Simulation summary

| Crystal | Symmetry | Case | Method | Remark | E_f [eV] |
|---|---|---|---|---|---|
| Hg3Zn3SeTe5 | P3m1 | neutral Te vacancy (site 4 of 5), 36-atom cell, from the pure elements | SevenNet-0 (machine-learned potential) | - | 1.49 |
| defect chalcopyrite CdGa2Se4 | I-4 | neutral Ga vacancy (site 1 of 2), 35-atom cell, from the pure elements | SevenNet-l3i5 (machine-learned potential) | - | 2.92 |
| SnSiO4 | I41/amd | neutral tin vacancy (VSn), 36-atom host supercell, chemical potentials taken from the elemental phases | SevenNet-0 (machine-learned potential) | - | 11.04 |
| Ta3Ni2Si | Fd-3m | neutral tantalum vacancy (VTa), 24-atom host supercell, chemical potentials taken from the elemental phases | DFT (PBEsol) | - | 2.68 |
| Nb | I4/mmm | neutral nitrogen interstitial (N_i), biaxially strained by +1.5% in the (001) plane, supercell of 32 atoms, pure-element chemical potentials | PET-OMat-S (machine-learned potential) | - | -2.25 |
| ZrNi4Zn | F-43m | neutral nickel vacancy (VNi), 24-atom host supercell, chemical potentials taken from the elemental phases | DFT (PBEsol) | - | 1.65 |
| Hf5N5O2 | C2/m | neutral oxygen vacancy (VO), 36-atom host supercell, chemical potentials taken from the elemental phases | DFT (r2SCAN) | - | 6.69 |
| In3GaN4 | P3m1 | neutral nitrogen vacancy (VN) (site 2 of 4), 32-atom host supercell, chemical potentials taken from the elemental phases | DFT (PBE) | - | 1.22 |
| CdCl2 | - | neutral cadmium vacancy (VCd) in a sheet, 36-atom supercell, Cd-rich conditions | PET-OMat-S (machine-learned potential) | - | 5.15 |
| WMoSeTe3 | P3m1 | neutral Mo vacancy, 24-atom cell, from the pure elements | DFT-LDA | doubtful: it includes the strain energy of another functional's geometry | 3.85 |
| pyrite-type CdSe2 | - | neutral selenium vacancy (VSe), 24-atom supercell, Se-rich conditions | DFT (PBEsol) | - | 0.83 |
| BiSbSe3 | R3m | neutral antimony vacancy (VSb), 35-atom host supercell, chemical potentials taken from the elemental phases | DFT-LDA | doubtful: it includes the strain energy of another functional's geometry | 2.40 |
| RuNiAl2 | P4/mmm | neutral Ru vacancy, under -3% of biaxial strain in the (001) plane, 32-atom cell, from the pure elements | DFT (PBEsol) | - | 1.80 |
| Sb2Se3 | Pnma | neutral antimony vacancy (VSb) (5-fold site), 40-atom supercell, Sb-rich conditions | DFT-LDA | doubtful: it includes the strain energy of another functional's geometry | 2.79 |
| InGaTe2 | R-3m | neutral antisite gallium on the tellurium sublattice (GaTe), 28-atom host supercell, chemical potentials taken from the elemental phases | DFT (r2SCAN) | - | 0.80 |
| Al2PAs | R3m | neutral phosphorus vacancy (VP), biaxial ε∥ = -1% in (0001) ({111} in cubic indices), 28 atoms/cell, μi from the pure elements | rSCAN | doubtful: it includes the strain energy of another functional's geometry | 4.91 |
| K4IrO4 | I4/m | neutral Ir interstitial, 36-atom cell, from the pure elements | DFT-LDA | doubtful: it includes the strain energy of another functional's geometry | 2.37 |
| WSSe | - | neutral tungsten vacancy (VW) in a sheet, 36-atom host supercell, chemical potentials taken from the elemental phases | DFT (r2SCAN) | - | 5.98 |
| Sn3GeSi2 | P3m1 | neutral antisite germanium on the silicon sublattice (GeSi) (next to 4 Sn), 24-atom host supercell, chemical potentials taken from the elemental phases | DFT (PBE) | doubtful | -0.24 |
| Al2AsSb | R3m | neutral lithium interstitial (Li_i), 28-atom host supercell, chemical potentials taken from the elemental phases | DFT-LDA | doubtful: it includes the strain energy of another functional's geometry | 0.07 |
| Rb2PtI6 | Fm-3m | neutral I interstitial, 36-atom cell, from the pure elements | DFT (PBE) | doubtful | 1.09 |
| SnSiS4 | P-4m2 | neutral antisite silicon on the sulfur sublattice (SiS) (next to 2 Si), 24-atom host supercell, chemical potentials taken from the elemental phases | PET-OMat-S (machine-learned potential) | doubtful: it includes the strain energy of another functional's geometry | 2.75 |
| W3MoS8 | P-6m2 | neutral sulfur vacancy (VS) (site 2 of 4), 48-atom host supercell, chemical potentials taken from the elemental phases | r2SCAN+D3(BJ) | - | 3.57 |
| face-centered cubic Rh | - | neutral rhodium self-interstitial (Rh_i), 27-atom host supercell, chemical potentials taken from the elemental phases | DFT (r2SCAN) | - | 7.90 |
| SnSiGe2S4Se4 | Pm | neutral sulfur vacancy (VS) (next to 1 Ge and 2 Si), 24-atom host supercell, chemical potentials taken from the elemental phases | r2SCAN+rVV10 | doubtful: it includes the strain energy of another functional's geometry | 1.34 |
| Ga2PAs | Cm | neutral arsenic vacancy (VAs) (site 2 of 2), 32-atom host supercell, chemical potentials taken from the elemental phases | SevenNet-l3i5 (machine-learned potential) | - | 2.59 |
| GeBi2Sb2Te7 | P3m1 | neutral tellurium vacancy (VTe) (site 5 of 7), 36-atom host supercell, chemical potentials taken from the elemental phases | rev-vdW-DF2 | - | 1.95 |
| TaWMoN3 | R3 | neutral antisite molybdenum on the tantalum sublattice (MoTa), 24-atom host supercell, chemical potentials taken from the elemental phases | DFT (r2SCAN) | - | 1.77 |
| w-AlN | - | neutral nitrogen vacancy (VN), 48-atom supercell, Al-rich conditions | DFT (PBEsol) | - | 3.14 |
| YScInN3 | I4mm | neutral scandium vacancy (VSc), 30-atom host supercell, chemical potentials taken from the elemental phases | vdW-DF-cx | doubtful: it includes the strain energy of another functional's geometry | 9.24 |
| Hf2ZrS6 | P-3m1 | neutral S-on-Zr antisite, 36-atom cell, from the pure elements | PET-OMat-S (machine-learned potential) | doubtful: it includes the strain energy of another functional's geometry | 6.34 |
| NbWAlC | P-6m2 | neutral antisite niobium on the tungsten sublattice (NbW), 32-atom host supercell, chemical potentials taken from the elemental phases | DFT-LDA | doubtful: it includes the strain energy of another functional's geometry | -1.25 |